Crystal	Symmetry	Case	Functional	Result
K$_{2}$MgNpO$_{6}$	Fm$\bar{3}$m, #225	237Np Mössbauer spectrum	DFT-r2SCAN	Np Mössbauer shift δ (w.r.t. NpAl$_{2}$) -89 mm/s; electric quadrupole interaction parameter eQV_zz for neptunium 0.00 mm/s
ordered W$_{0.1875}$Mo$_{0.8125}$	Amm2, #38	-	DFT-r2SCAN	perceptual lightness L* 81; CIE 1976 a* coordinate 1; b* (CIELAB color) -1; chroma in the CIE L*a*b* colour space 1
Ba$_{2}$NiReO$_{6}$	Fm$\bar{3}$m, #225	-	r²SCAN+U	real part of the dielectric function at 633 nm 5.3; imaginary part of the dielectric function at 633 nm 0.02
CaRh6GeAs3	P-6m2	-	DFT-r2SCAN	E$_{f}$ -0.73 eV/atom
SrAg$_{2}$GeSe$_{2}$S$_{2}$	C2, #5	-	DFT-r2SCAN	splitting of the top two valence bands 1.70 eV
CaLa$_{8}$Co$_{2}$	C2/m, #12	-	DFT-r2SCAN	ρλ along the worst axis 34.5 ×10⁻¹⁶ Ω m²
CaZn$_{11}$	I4$_{1}$/amd, #141	-	DFT-r2SCAN	perceptual lightness L* 89; CIE 1976 a* coordinate -2; b* (CIELAB color) 0.00; chroma in the CIE L*a*b* colour space 2
PtAg$_{2}$Au	R$\bar{3}$m, #166	-	DFT-r2SCAN	shear modulus 42.1 GPa; elastic modulus (E) 116 GPa; Poisson's ratio 0.37; volumetric mass density 15.2 g/cc; K 153 GPa; universal anisotropy factor A$_{U}$ 1.3
Cu$_{2}$GaBS$_{4}$	I$\bar{4}$, #82	-	DFT-r2SCAN	shear modulus 50.2 GPa; elastic modulus (E) 129 GPa; Poisson's ratio 0.29; volumetric mass density 4.29 g/cc; K 101 GPa; universal anisotropy factor A$_{U}$ 0.59
Ag$_{2}$GaSbS$_{4}$	Pmn2$_{1}$, #31	-	DFT-r2SCAN	elastic stiffness constant C$_{44}$ 7.2 GPa; elastic stiffness constant C$_{55}$ 16.4 GPa; elastic stiffness constant C$_{66}$ 14.4 GPa
Na$_{3}$Ca$_{2}$TcO$_{6}$	C2/m, #12	-	DFT-r2SCAN	depth of the other spin channel's band edge below the valence band maximum 1.62 eV; fully spin-polarised energy range at the bottom of the conduction band 0.77 eV
NaBaMoF$_{6}$	P312, #149	-	r²SCAN+U	electron effective mass 0.57 m₀